Calculations on MgZrV2O6 in #1 with r²SCAN+U yield a hole effective mass at 3° from [111] of 5.4 m0 and a hole effective mass at 7° from [1−11] of 36 m0. With r²SCAN+U, we obtain for SrNi2Fe(PO4)3 in #74 a hole effective mass along the a axis of 4.1 m0, a m_h* along b of 8.7 m0 and a m_h* (∥ c) of 14 m0. With r2SCAN, we obtain for Y2Au5F21 in #13 a hole effective mass at 6° from [10−1] of 16 m0 and a m_h* along b of 28 m0. With r²SCAN+U, we obtain for RbMnMo2O8 in #12 a hole effective mass along the a axis of 4.5 m0 and a m_h* along b of 13 m0. Calculations on HgMoCl5 in #2 with r²SCAN+U+rVV10 yield a m_h* along b of 0.84 m0, a m_h at 18° to [001] of 6.0 m0 and a hole eff. mass (17° from bc-plane normal) of 17 m0. With r2SCAN, we obtain for Zn3TeO6 in #15 a hole effective mass at 8° from [10−1] of 2.2 m0, a m_h* along b of 3.5 m0 and a hole effective mass at 12° from [101] of 5.2 m0. With r²SCAN+rVV10, we obtain for CsDyS2 in #166 a valence-band hole effective mass within the ab plane of 0.66 m0 and a m_h* (∥ c) of 4.7 m0. Calculations on HgC12N6H8Cl2 in #2 with r²SCAN+rVV10 yield a hole effective mass at 3° from [011] of 0.82 m0 and a hole effective mass at 5° from [01−1] of 5.8 m0.